DFT results

SiO<sub>2</sub> on (001) silicon (model 2), Si dangling bond (backed by three Si, a centre of the Pb family) near the interface, 1.3 Å deep in Si, measured from interface 2 by HISS (remark: one site in one model; one charge is only metastable; the same calculation in HSE06 failed its lab check) → defect level (+1/0) above E<sub>V</sub> of silicon -0.07 eV
H interstitial near the Si(001) interface with Si<sub>3</sub>N<sub>4</sub>, host a-Si<sub>3</sub>N<sub>4</sub>, depth from interface 2: 1.3 Å, bonded neighbors: 1 N at q = +1, 1 Si at q = -1 by HSE06 (remark: one site in one model; one charge is only metastable; a lower state of another sort isn't counted; the defect moves or rebonds away from this site; this method missed its lab check) → defect level (+1/0) above E<sub>V</sub> of silicon 2.78 eV, distance of the (+1/0) trap level below E<sub>C</sub> of Si -1.65 eV, (+1/0) charge transition level above the VBM of amorphous Si<sub>3</sub>N<sub>4</sub> 4.24 eV, separation between the amorphous Si<sub>3</sub>N<sub>4</sub> conduction-band edge and the +1/0 trap level, E<sub>C</sub> − E<sub>t</sub> 0.20 eV
V_N defect in the interface region of Si<sub>4</sub>O<sub>5</sub>N<sub>2</sub> on Si(001), a-Si<sub>4</sub>O<sub>5</sub>N<sub>2</sub> side, 4.1 Å from interface 1, site with 3 Si nearest neighbors by TASK (remark: one site in one model; the defect moves or rebonds away from this site; includes a wider rearrangement of the stack; the same calculation in HSE06 missed its lab check) → defect level (+1/-1) above E<sub>V</sub> of silicon 0.94 eV
O vacancy near the interface of HfO<sub>2</sub>/SiO<sub>2</sub> on the (001) surface of Si, within the amorphous HfO<sub>2</sub> layer, at a distance of 1.1 Å from its first boundary with SiO<sub>2</sub> (interface 2), site with 3 nearest-neighbor Hf by r²SCAN (remark: one site in one model; not converged with the cell's size; a lower structure may be missing; the same calculation in HSE06 missed its lab check) → defect level (+2/0) above E<sub>V</sub> of silicon 0.70 eV
trivalent Si center back-bonded to two Si atoms and one O atom near the interface of Si(001)/SiO<sub>2</sub>/Hf<sub>0.5</sub>Zr<sub>0.5</sub>O<sub>2</sub>, at a depth of 0.5 Å in Si, measured from interface 4 between its lower (001) face and SiO<sub>2</sub> by r²SCAN (remark: one site in one model; one charge is only metastable; the same calculation in HSE06 failed its lab check) → defect level (+1/0) above E<sub>V</sub> of silicon -0.02 eV, defect level (0/-1) above E<sub>V</sub> of silicon 0.85 eV
dangling bond on an N atom bonded to two Si, near the Si<sub>2</sub>N<sub>2</sub>O–Si(001) interface, 4.7 Å into the a-Si<sub>2</sub>N<sub>2</sub>O from interface 2 by HSE06 (remark: one site in one model; one charge is only metastable; this method missed its lab check) → defect level (0/-1) above E<sub>V</sub> of silicon -0.33 eV
interstitial H near the interface of Al2O3 on Si(001), 0.2 Å into the Si from interface 2, the lower (001) face of Si against Al2O3, bonded to 1 O at charge +1, bonded to 1 Si at charge -1 by HSE06 (remark: one site in one model; a metastable level; this method missed its lab check) → defect level (+1/0) above E<sub>V</sub> of silicon 0.94 eV, distance of the (+1/0) trap level below E<sub>C</sub> of Si 0.18 eV, (+1/0) charge transition level above the VBM of amorphous Al<sub>2</sub>O<sub>3</sub> 4.37 eV, separation between the amorphous Al<sub>2</sub>O<sub>3</sub> conduction-band edge and the +1/0 trap level, E<sub>C</sub> − E<sub>t</sub> 1.07 eV, defect level (0/-1) above E<sub>V</sub> of silicon 0.38 eV, distance of the (0/-1) trap level below E<sub>C</sub> of Si 0.74 eV
Si_2O≡Si dangling bond near the Si(001)/HfO<sub>2</sub> interface, 0.5 Å beneath the top (001) surface of Si in contact with HfO<sub>2</sub>, interface 1 by TASK (remark: one site in one model; one charge is only metastable; the same calculation in HSE06 failed its lab check) → defect level (+1/0) above E<sub>V</sub> of silicon -0.03 eV
a Si dangling bond (backed by two Si and one O) near the interface of Al2O3/SiO2 on Si(001), 0.5 Å into the Si from interface 4, the lower (001) face of Si against SiO2 by r²SCAN (remark: one site in one model; one charge is only metastable; the same calculation in HSE06 failed its lab check) → defect level (0/-1) above E<sub>V</sub> of silicon 1.03 eV